[DFT (r2SCAN)] Li4AlOsO6 (C2): Al-site V_zz = 0.106 ×10²¹ V/m², EFG asymmetry parameter η at the Al site = 0.80, highest nuclear quadrupole resonance frequency of aluminum = 0.102 MHz, Os-site V_zz = 6.08 ×10²¹ V/m², EFG asymmetry parameter η at the Os site = 0.30
[DFT (r2SCAN)] Ba5Au2Sn (I4/mcm): Au-site V_zz = 16.3 ×10²¹ V/m², EFG asymmetry parameter η at the Au site = 0.94, magnitude of the Au quadrupole coupling constant = 215 MHz, highest nuclear quadrupole resonance frequency of gold = 122 MHz
[DFT (r2SCAN)] HfMnPt6 (P4/mmm): Hf-site V_zz = -2.03 ×10²¹ V/m², magnitude of the Hf quadrupole coupling constant = 165 MHz, highest nuclear quadrupole resonance frequency of hafnium = 35.4 MHz
[DFT (r2SCAN)] WPd4Pt4 (I4/mmm): Pt-site V_zz = -10.4 ×10²¹ V/m², EFG asymmetry parameter η at the Pt site = 0.19
[DFT (r2SCAN)] RhPtIn2 (P4/mmm): Pt-site V_zz = -10.6 ×10²¹ V/m², EFG asymmetry parameter η at the Pt site = 0.00, Rh-site V_zz = -0.19 ×10²¹ V/m²
[r²SCAN+U] AuIn2PuO8 (C2/m): Au-site V_zz = 5.41 ×10²¹ V/m², EFG asymmetry parameter η at the Au site = 0.65, magnitude of the Au quadrupole coupling constant = 71.6 MHz, highest nuclear quadrupole resonance frequency of gold = 38.2 MHz
[DFT (r2SCAN)] Ca4RhIr (C2/c): Ir-site V_zz = -6.17 ×10²¹ V/m², EFG asymmetry parameter η at the Ir site = 0.62, magnitude of the Ir quadrupole coupling constant = 122 MHz, highest nuclear quadrupole resonance frequency of iridium = 64.7 MHz
[DFT (r2SCAN)] LiZrPt (Cmcm): Pt-site V_zz = 7.11 ×10²¹ V/m², EFG asymmetry parameter η at the Pt site = 0.92
[DFT (r2SCAN)] La4IrGe (P21/m): Ir-site V_zz = -24.7 ×10²¹ V/m², EFG asymmetry parameter η at the Ir site = 0.83, magnitude of the Ir quadrupole coupling constant = 487 MHz, highest nuclear quadrupole resonance frequency of iridium = 270 MHz
[DFT (r2SCAN)] Hf2ZrIrN (Cmcm): Hf-site V_zz = 12.0 ×10²¹ V/m², EFG asymmetry parameter η at the Hf site = 0.60, magnitude of the Hf quadrupole coupling constant = 975 MHz, highest nuclear quadrupole resonance frequency of hafnium = 201 MHz
[r²SCAN+U] Sr2MnCrO6 (Fm-3m): Sr-site V_zz = 0.78 ×10²¹ V/m², EFG asymmetry parameter η at the Sr site = 0.00, magnitude of the Sr quadrupole coupling constant = 5.73 MHz, highest nuclear quadrupole resonance frequency of strontium = 0.955 MHz, Mn-site V_zz = 0.00 ×10²¹ V/m², Cr-site V_zz = 7.01 ×10²¹ V/m²
[r²SCAN+rVV10] Bi3IrS6 (P21/m): Ir-site V_zz = -12.2 ×10²¹ V/m², EFG asymmetry parameter η at the Ir site = 0.59, magnitude of the Ir quadrupole coupling constant = 240 MHz, highest nuclear quadrupole resonance frequency of iridium = 127 MHz
[DFT (r2SCAN)] Pt3AuB (C2/m): Au-site V_zz = 11.8 ×10²¹ V/m², EFG asymmetry parameter η at the Au site = 0.39, magnitude of the Au quadrupole coupling constant = 156 MHz, highest nuclear quadrupole resonance frequency of gold = 80.2 MHz, B-site V_zz = -0.36 ×10²¹ V/m²
[DFT (r2SCAN)] La8AuGe5 (I-4): Au-site V_zz = -38.7 ×10²¹ V/m², EFG asymmetry parameter η at the Au site = 0.00, magnitude of the Au quadrupole coupling constant = 512 MHz, highest nuclear quadrupole resonance frequency of gold = 256 MHz
[DFT (r2SCAN)] MnRhIrPt (Pmmm): Ir-site V_zz = -5.47 ×10²¹ V/m², EFG asymmetry parameter η at the Ir site = 0.85, magnitude of the Ir quadrupole coupling constant = 108 MHz, highest nuclear quadrupole resonance frequency of iridium = 60.2 MHz, Pt-site V_zz = -5.43 ×10²¹ V/m², EFG asymmetry parameter η at the Pt site = 0.32
[DFT (r2SCAN)] SrAuZn (P-6m2): Au-site V_zz = 25.6 ×10²¹ V/m², EFG asymmetry parameter η at the Au site = 0.00
[DFT (r2SCAN)] La4Al2S (C2/m): Al-site V_zz = -0.67 ×10²¹ V/m², EFG asymmetry parameter η at the Al site = 1, magnitude of the Al quadrupole coupling constant = 2.37 MHz, highest nuclear quadrupole resonance frequency of aluminum = 0.628 MHz, S-site V_zz = 0.46 ×10²¹ V/m², EFG asymmetry parameter η at the S site = 0.22
[DFT (r2SCAN)] Y2AuGa3 (P3m1): Au-site V_zz = 25.0 ×10²¹ V/m², EFG asymmetry parameter η at the Au site = 0.00, magnitude of the Au quadrupole coupling constant = 330 MHz, highest nuclear quadrupole resonance frequency of gold = 165 MHz
[DFT (r2SCAN)] MoCrPt6 (P4/mmm): Mo-site V_zz = -0.28 ×10²¹ V/m², magnitude of the Mo quadrupole coupling constant = 0.150 MHz, highest nuclear quadrupole resonance frequency of molybdenum = 0.045 MHz
[DFT (r2SCAN)] CaZnIrO5 (C2/c): Ir-site V_zz = 14.7 ×10²¹ V/m², EFG asymmetry parameter η at the Ir site = 0.12, magnitude of the Ir quadrupole coupling constant = 291 MHz, highest nuclear quadrupole resonance frequency of iridium = 146 MHz
[DFT (r2SCAN)] CoPdPt2 (R-3m): Co-site V_zz = 1.43 ×10²¹ V/m², magnitude of the Co quadrupole coupling constant = 14.5 MHz, highest nuclear quadrupole resonance frequency of cobalt = 3.11 MHz
[DFT (r2SCAN)] VPdPtAu (P4mm): Pt-site V_zz = 8.80 ×10²¹ V/m², EFG asymmetry parameter η at the Pt site = 0.50, Au-site V_zz = 6.55 ×10²¹ V/m², EFG asymmetry parameter η at the Au site = 0.17
[DFT (r2SCAN)] La3Ni7Au2 (R-3m): Au-site V_zz = -29.2 ×10²¹ V/m², EFG asymmetry parameter η at the Au site = 0.00, magnitude of the Au quadrupole coupling constant = 387 MHz, highest nuclear quadrupole resonance frequency of gold = 193 MHz
[DFT (r2SCAN)] Y4AuC2 (Cmcm): Au-site V_zz = -14.2 ×10²¹ V/m², EFG asymmetry parameter η at the Au site = 0.84, magnitude of the Au quadrupole coupling constant = 188 MHz, highest nuclear quadrupole resonance frequency of gold = 105 MHz